How well do first-principles methods describe Ti2Co3Ge (P63/mmc)?

### Lattice constant c
| source | value | notes |
|---|---|---|
| PBEsol | 7.406 Å | calculated |
| r²SCAN | 7.432 Å | calculated |
| experiment | 7.59 Å | MgZn2 type, x-ray diffraction |

### Lattice constant a
| source | value | notes |
|---|---|---|
| PBEsol | 4.798 Å | calculated |
| r²SCAN | 4.819 Å | calculated |
| experiment | 4.867 Å | MgZn2 type, x-ray diffraction |